Simulation summary

crystal, symmetry, case, method, remark, result, observed
Ti7FeIn4N4, P-3m1, middle pair, r2SCAN, -, average DOS within approximately ±0.4 eV of the Fermi level 0.527 states/eV per atom; spin polarization near the Fermi level -13.28 %; maximum atom-resolved spin moment 2.827 μ_B, -
MgZn3Ga2P2N8, P1, -, PBEsol, -, static relative permittivity 10, -
FePt3, "P4/mmm, tetragonal", "Sn-for-Pt substitution (SnPt) (site 2 of 2), 1-in-24 replacement", PBEsol, -, average DOS within approximately ±0.4 eV of the Fermi level 0.888 states/eV per atom; spin polarization near the Fermi level 2.96 %; total magnetic moment per cell 0.296 μ_B; maximum atom-resolved spin moment 3.302 μ_B, -
Sn3GeSi10, "R3m, rhombohedral", "neutral Si vacancy (VSi) (site 7 of 10), 42 atoms per supercell, pure elements as reference", r2SCAN, doubtful: a label or description may not fit the structure that was computed, ΔE_f 1.4 eV, -
CsLiCd3O4(010) slab, "Cm, monoclinic", 5.6 Å thick, HSE06, doubtful: it includes the strain energy of another functional's geometry, surface energy per unit area 0.7 J m⁻², -
FeCo5Pd2, "P3m1, trigonal", -, EAM (force field), -, elastic stiffness c44 51.70 GPa; Poisson's ratio (Voigt–Reuss–Hill average) 0.354; longitudinal sound velocity v_l (polycrystalline) 5.078 km s⁻¹; shear sound speed (polycrystalline) 2.412 km s⁻¹; Debye characteristic temperature from elastic data 350.3 K, -
Zr3NbSi4C8, "Pm, monoclinic", "B-for-C substitution (BC) (site 1 of 8), 1-in-16 replacement", r2SCAN, -, ΔE_sub 0.9 eV, -
Nb8AsP7, "Cmm2, orthorhombic", "neutral As antisite on the P site (AsP) (site 4 of 4), 32 atoms per supercell, pure elements as reference", PBEsol, -, ΔE_f 0.7 eV, -
Cd2SnGeAs4, "C2, monoclinic", -, PET-MAD-S 1.6 (machine-learned potential), -, CdSnAs2–CdGeAs2 mixing energy (I-42d endmembers as reference) 3.751 meV/atom, -
BaMg6Sn2, "P4/mmm, tetragonal", "neutral Ba vacancy (VBa), cell size N_atoms = 36", r2SCAN, doubtful, average DOS within approximately ±0.4 eV of the Fermi level 0.345 states/eV per atom, -
B2 CoGa, -, "Be-for-Ga substitution (BeGa), 1-in-16 replacement", PET-MAD-S 1.6 (machine-learned potential), -, ΔE_sub 0.0 eV, -
ScNbC2, "P63/mmc, hexagonal", "W-for-Sc substitution (WSc), 1-in-8 replacement", BLYP, -, average DOS within approximately ±0.4 eV of the Fermi level 0.363 states/eV per atom, -
InAl3Sb4, R3m, -, HSE06, -, calculated energy gap 1.4 eV, -
chalcopyrite zinc germanium nitride(110) slab, -, 6.4 Å thick, PBEsol, -, calculated energy gap 1.4 eV, bulk ZnGeN2 (Pna21): band gap = 3.2 eV
La2Pd2Ge, P4/mbm, -, r2SCAN, -, cell volume per atom 23 Å3/atom, -
Mg3CuAl3Ge2, P-62m, -, PET-OMat-S (machine-learned potential), -, elastic stiffness c44 31.71 GPa; Poisson's ratio (Voigt–Reuss–Hill average) 0.290; longitudinal sound velocity v_l (polycrystalline) 5.497 km s⁻¹; shear sound speed (polycrystalline) 2.988 km s⁻¹; Debye characteristic temperature from elastic data 380.9 K, -